RbBaAs in F-43m
functional: r²SCAN
shear modulus: 9 GPa
Young's modulus: 24 GPa

rhombohedral Al2CaK4H12 in #166
functional: r²SCAN
shear modulus: 19 GPa
Young's modulus: 46 GPa

monoclinic RuV2Si6 in #5
functional: r²SCAN
shear modulus: 158 GPa
Young's modulus: 375 GPa

tetragonal Mn4Li3N4 in #121
functional: r²SCAN
shear modulus: 59 GPa
Young's modulus: 151 GPa

LaRhS3 in Pnma
functional: r²SCAN
shear modulus: 46 GPa
Young's modulus: 120 GPa

rhombohedral Na6Cd2O8 in #160
functional: r2SCAN+rVV10
shear modulus: 28 GPa
Young's modulus: 74 GPa

monoclinic NbFeCuLiO5 in #5
functional: r²SCAN
shear modulus: 33 GPa
Young's modulus: 92 GPa

cubic Zn2IrMg in #225
functional: r²SCAN
shear modulus: 37 GPa
Young's modulus: 102 GPa

awaruite (Ni3Fe)
functional: r²SCAN
shear modulus: 105 GPa
Young's modulus: 270 GPa

cubic Al6Fe5Si2 in #217
functional: r²SCAN
shear modulus: 71 GPa
Young's modulus: 182 GPa

rock-salt LaP in Fm-3m
functional: r2SCAN+rVV10
shear modulus: 49 GPa
Young's modulus: 121 GPa

tetragonal Tc2Ti3O10 in #109
functional: r2SCAN+U
shear modulus: 105 GPa
Young's modulus: 276 GPa

tetragonal CdBaPF in #129
functional: r²SCAN
shear modulus: 29 GPa
Young's modulus: 74 GPa

orthorhombic Ir5NiCo4 in #38
functional: r²SCAN
shear modulus: 143 GPa
Young's modulus: 369 GPa

rhombohedral Mo3AlO6 in #148
functional: r2SCAN+U
shear modulus: 82 GPa
Young's modulus: 218 GPa

orthorhombic FeCsO2 in #64
functional: r2SCAN+U
shear modulus: 10 GPa
Young's modulus: 28 GPa

hexagonal Al7CrNb16C8 in #187
functional: PBEsol
shear modulus: 114 GPa
Young's modulus: 282 GPa

hexagonal Sc3N in #182
functional: r²SCAN
shear modulus: 59 GPa
Young's modulus: 146 GPa

Ba3SiO in Pnma
functional: r2SCAN+rVV10
shear modulus: 23 GPa
Young's modulus: 59 GPa

cubic SnHgPd in #216
functional: r²SCAN
shear modulus: 14 GPa
Young's modulus: 40 GPa

Zr2VCrAs2 in Pmc21
functional: r²SCAN
shear modulus: 86 GPa
Young's modulus: 213 GPa

Mn3IrH in P-4m2
functional: r²SCAN
shear modulus: 74 GPa
Young's modulus: 188 GPa

monoclinic Sr5BaO6 in #12
functional: r²SCAN
shear modulus: 54 GPa
Young's modulus: 135 GPa

monoclinic FeLiGe in #11
functional: r²SCAN
shear modulus: 40 GPa
Young's modulus: 98 GPa

tetragonal FeMo4W in #123
functional: r²SCAN
shear modulus: 118 GPa
Young's modulus: 307 GPa

braunite (Mn7SiO12)
functional: r2SCAN+U
shear modulus: 66 GPa
Young's modulus: 178 GPa

cubic Pa2RbCsTe6 in #225
functional: r²SCAN
shear modulus: 20 GPa
Young's modulus: 51 GPa

tetragonal SnCd2SiAs4 in #82
functional: r2SCAN+rVV10
shear modulus: 29 GPa
Young's modulus: 76 GPa

infinite-layer SrCuO2 in P4/mmm
functional: r2SCAN+U
shear modulus: 74 GPa
Young's modulus: 185 GPa

Be5SiB2C in I-4m2
functional: r²SCAN
shear modulus: 198 GPa
Young's modulus: 431 GPa

monoclinic Mn3Li8Ge4O15 in #8
functional: r2SCAN+U
shear modulus: 37 GPa
Young's modulus: 96 GPa

Ti2MoMn in Fm-3m
functional: PBEsol
shear modulus: 34 GPa
Young's modulus: 95 GPa